First-principles data

According to DFT (PBEsol), a (110)-oriented Nd2Cu2Cd surface [Cmmm, No. 65] (film thickness 4.0 Å) has a workfunction of 2.6 eV.
According to DFT-LDA, a (010)-oriented ordered In0.8Al0.2P0.4As0.6 surface [Cm, No. 8] (film thickness 4.2 Å) has a CBM depth below vacuum of 3.8 eV.
At the r²SCAN+SOC level, a neutral Al vacancy (next to 8 Al, 1 Mo, 1 Ti and 2 W) in TiWMoAl9 [Fmm2] (36-atom cell, from the pure elements) (remark: doubtful: it includes the strain energy of another functional's geometry) shows a defect formation energy of 0.9 eV.
At the HISS level, Zr substituting for Sc (next to 1 Pd, 4 Rh and 3 Zn) in Sc4Rh2PdZn [R-3m] (1 in 16) shows an electronic DOS in a window of about ±0.4 eV centered on the Fermi energy of 0.423 states/eV per atom.